| Formula | Symmetry | System | Theory | Surface energy σ [J m-2] |
|---|---|---|---|---|
| monoclinic GaFrS2(001) surface | C2/c, no. 15 | film thickness 10.9 Å | PET-MAD-S 1.6 (machine-learned potential) | 0.42 |
| tetragonal Cu2MoTi5(100) surface | I4/mmm, no. 139 | film thickness 11.1 Å | r2SCAN | 2.05 |
| hexagonal SrHOI(11-20) surface | P6_3mc, no. 186 | film thickness 4.2 Å | MACE-MPA-0 (machine-learned potential) | 0.30 |
| orthorhombic YAsS(010) surface | Pnma, no. 62 | film thickness 9.4 Å | PET-MAD-S 1.6 (machine-learned potential) | 1.31 |